Rb3PrNd2S6 (C2/m) / r2SCAN+rVV10 shifted to the HSE06 gap (remark: 4f levels left out) / onset of direct absorption at 1 per μm: 3.56 eV / theoretical onset above band gap: 0.44 eV / onset of direct absorption at 10 per μm: 3.67 eV / direct absorption at 589 nm: 0.00 per μm / efficiency of an ideal solar cell 0.5 μm thick by direct absorption: 0.9 %